DFT results

formula; space group; theory; computed band gap E_g [eV]; experimental value
C₈H₁₃NO₇; P1̄; HSE06 hybrid DFT; 4.34; -
Ruddlesden–Popper FeSr₂O₃F; -; HSE06 hybrid DFT; 3.84; -
K3NaTe4; Immm; HSE06 hybrid DFT; 0.63; -
HgCuAgSiS₄; I4̄; HSE06 hybrid DFT; 1.46; -
GaIn₄Sr; Cmcm; r2SCAN meta-GGA; 0.00; -
C₁₄H₁₆N₂O; P1̄; HSE06 hybrid DFT; 3.25; -
Cs2Li2PuS4; C2/m; HSE06 hybrid DFT; 1.77; -
RbSnS4; P21/c; HSE06 hybrid DFT; 2.37; RbSnS4 (β): band gap 2.14 eV (orthorhombic)
NpAcK₂Te₄; P2/m; HSE06 hybrid DFT; 1.97; -
La2TiPt3Ge4; P-4m2; r2SCAN meta-GGA; 0.00; -
Sr₃GeP₄; Pnma; r2SCAN+rVV10; 0.92; -
PdPbF₄; I4/mcm; HSE06 hybrid DFT; 3.05; -